DFT results

r2SCAN shifted to the HSE06 gap run on KNbSe2 [No. 194] finished: refractive index at 589 nm (across c) = 4.29, refractive index at 589 nm (along c) = 2.62
r2SCAN+rVV10 shifted to the HSE06 gap run on C15H12CoN6O3 [No. 2] finished: refractive index at 589 nm (at 40° from a) = 1.48, refractive index at 589 nm (at 15° from c) = 1.87, refractive index at 589 nm (at 44° from b) = 1.91
r2SCAN+U shifted to the HSE06 gap run on CaMnO(BO3) [Pnma] finished: refractive index at 589 nm (along a) = 1.82, refractive index at 589 nm (along b) = 1.98, refractive index at 589 nm (along c) = 1.95
r2SCAN+rVV10 shifted to the HSE06 gap run on Ba3GeAs4 [No. 62] finished: refractive index at 589 nm (along a) = 4.30, refractive index at 589 nm (along b) = 2.69, refractive index at 589 nm (along c) = 3.25